DFT results

| crystal | case | functional | remark | relaxation volume in charge state +1 with the Fermi level at the valence band maximum [Å³] | relaxation volume for q = +1, EF at the CBM [Å³] | biaxial strain coefficient of the formation energy ((001) plane, tensile strain positive) in charge state +1, Fermi energy at the valence-band maximum [meV/%] | dE_f/dε for uniaxial stress ∥ [100] (ε > 0 in tension, q = +1, EF = E_VBM, min. over orientations) [meV/%] | formation energy change per unit tensile strain under [100] uniaxial stress, highest value over orientations, q = +1, EF at the valence band maximum [meV/%] |
|---|---|---|---|---|---|---|---|---|
| β-Si3N4 | Ir substitutional on Si, in its lowest form at each charge | HSE06 hybrid DFT | not checked against measurements | 5.7 | 7.9 | -98 | -93 | 29 |